Simulation summary

| Compound | Symmetry | Case | Theory | Mean density of states in a window of roughly ±0.4 eV centred on EF [states/eV per atom] | Pairwise interaction energy ΔE_int (positive = repulsive) [eV] |
|---|---|---|---|---|---|
| Hf2Zr4Nb2CN7 | Cm | dopants far apart | r²SCAN | 0.346 | -0.033 |